Compound, Space group, Case, Functional, Result
K5AuO2Te, No. 123, -, r2SCAN, ΔHf -1.2 eV atom⁻¹
SnPtS2Te2, Pm, "neutral Te interstitial, 24-atom cell", HSE06+D3(BJ), theoretical ε(lowest unoccupied) − ε(highest occupied) 0.000 eV
W3S4Te2, No. 8, "sheet, N = 2 layers", HSE06+D3(BJ), theoretical minimum direct energy gap 0.925 eV
Cu3AsS4, I-42m, "Hg substituting for Cu (site 1 of 2), 1 in 15", r2SCAN, D(E) averaged from about 0.4 eV below to about 0.4 eV above EF 0.216 states/eV per atom